DFT results

[DFT (r2SCAN)] Co7Nb2RuTa2 (space group C2/m, #12), Au-on-Co substitution (Au_Co) (site 3 of 4), substituted fraction x = 1/21: ΔE_sub = 0.8 eV
[hybrid DFT (HSE06)] FeGa6Y2, slab model of the (111) surface, ca. 15 Å thick, in the ordered crystal's own setting, outermost Ga sites occupied by Zn (remark: doubtful): electron work function = 3.7 eV
[DFT (r2SCAN)] La6P2Se3Sn (space group P-1, #2): unit-cell parameter a = 4.371 Å, b-axis length = 8.771 Å, lattice parameter c = 9.786 Å
[DFT (PBEsol)] HfIr2Mg (space group Fm-3m, #225): DOS near EF (about ±0.2 eV) = 0.094 states/eV per atom
[DFT (PBEsol)] Co5Fe3 (space group P3m1, #156): DOS near EF (about ±0.4 eV) = 1.353 states/eV per atom, spin polarisation near the Fermi level = -8.01 %, maximum site-projected spin moment = 2.092 μ_B
[r2SCAN+rVV10] (010)-oriented TiZn6Zr5 surface (space group Cmmm, #65), slab thickness = 6.9 Å: electron work function = 4.1 eV
[DFT (PBEsol)] Ag3As2Rb3 (space group R-3m, #166) (remark: doubtful): hole eff. mass (directional harmonic avg.) = 0.737 m_0
[DFT (LDA)] Y3Zn2Al7 (space group R-3m), neutral Zn-on-Al antisite (6-fold site), 48-atom cell: DOS near EF (about ±0.4 eV) = 0.352 states/eV per atom